Simulation summary

Mg2Ta2O7 [Fd-3m]
functional: r²SCAN
V/N: 12.0 A^3/atom

NaLiZnO2 [P3m1], uniaxial [0001] strain of -2.4%
functional: vdW-DF
effective mass of electrons: 0.28 m₀

Ni8Sn3 [C2/m]
functional: r²SCAN
enthalpy of formation: -0.08 eV/atom

MoCr5 [Cmmm]
functional: mBEEF
DOS near EF (about ±0.2 eV): 0.578 states/eV per atom

WSe2 [P-6m2], at 2 GPa
functional: MS-PBEl
computed electronic band gap: 1.11 eV
expt.: WSe2 (P63/mmc) at ambient pressure: band gap 1.2 eV (indirect)

NiCu6Zn [P4/mmm], -0.75% biaxial strain in the (001) plane
functional: optPBE-vdW
DOS near EF (about ±0.2 eV): 0.372 states/eV per atom
E(ε) − E(0): 0.596 meV atom⁻¹
direction-averaged in-plane stress σip (positive for tension): -1.007 GPa

La3RuSn [Pm-3m], at 1 GPa
functional: HSE06
DOS near EF (about ±0.2 eV): 0.377 states/eV per atom

MnPt2 [I41/amd]
functional: OFR2
remark: doubtful: it includes the strain energy of another functional's geometry
enthalpy of formation: -0.44 eV/atom

NiZn [Pm-3m], in the unit cell of NiNb
functional: HISS
computed electronic band gap: 0.00 eV

CsYbO2 [R-3m]
functional: SCAN+rVV10
effective mass of electrons: 0.44 m₀

VS2H [R3m], +3% strain along the [1-100] axis, no transverse cell relaxation
functional: HSE06+D3
average nearest-neighbor distance ⟨dNN⟩: 2.080 Å
shortest bond length from V to its first coordination sphere: 1.796 Å
longest V bond length in the first coordination shell: 1.840 Å

Cu2CdTiTe4 [I-42m]
functional: PET-OMat-S (machine-learned potential)
enthalpy of formation: -0.31 eV/atom

CePt2Zn3 [P6/mmm], -3% biaxial strain in the (0001) plane
functional: TASK
DOS near EF (about ±0.2 eV): 0.951 states/eV per atom
DOS spin polarization near EF: 50.92 %
highest spin magnetic moment among all atomic sites: 0.535 μB

In4AlAsSb4 [R3m]
functional: PET-OMat-S (machine-learned potential)
enthalpy of formation: -0.11 eV/atom

Ag3AsSe4 [P-43m]
functional: HSE06
enthalpy of formation: -0.12 eV/atom

W2B3 [Cmcm], on the lattice of Cr2B3
functional: r²SCAN
bulk elastic modulus: 722 GPa

LaCrCl2F4 [I4/mmm], spins alternating (110) planes
functional: HSE06
computed electronic band gap: 4.12 eV

spinel Ge2SiN4
functional: LDA
V/N: 9.1 A^3/atom

Co2PtNi [Pmma]
functional: r²SCAN
DOS near EF (about ±0.2 eV): 0.794 states/eV per atom
DOS spin polarization near EF: -61.78 %
highest spin magnetic moment among all atomic sites: 1.973 μB

HfPdMn [I4mm]
functional: HSE06
magnetic moment per atom: 0.00 Bohr magnetons per atom

Al7PAs2Sb4 [R3m], at 6 GPa
functional: HSE06
volume strain εV: -7.616 %

Ca4Ag3Ge [R-3m]
functional: WC
DOS near EF (about ±0.2 eV): 0.430 states/eV per atom

BaCaGeS4 [P21/m]
functional: PBEsol
computed lowest direct bandgap: 2.407 eV

TlGaCl6 [C2]
functional: PET-MAD-S 1.6+D3(BJ) (machine-learned potential)
bulk elastic modulus: 18 GPa